(101) surface of α-cristobalite SiO2 with 4.9 Q³ silanols/nm², band of the antisymmetric C-H stretch of CH3 bonded to Si (6 modes per cell) at the reacting site before the step O-SiMe3* + ZnEt2 → O-ZnEt* + SiMe3Et (earlier: SiMe3(NMe2) binds at O-H and loses NMe2 as HNMe2), 1.6 nm² per periodic cell by rev-vdW-DF2 (remark: such values missed their lab check in r2SCAN+rVV10) => intensity-weighted band center in the harmonic approximation 3010 cm-1